compound  space group  case  functional  electrode potential for H adsorption calculated with r²SCAN [V]  r²SCAN electrosorption valence of hydrogen  r2SCAN adsorption potential U_ads(*OH) [V]  DFT-r2SCAN electrosorption valency of *OH
tetragonal Ni₂MnGa  I4/mmm, tetragonal  pH: 0  r2SCAN  0.63  1.1  -0.41  -1.3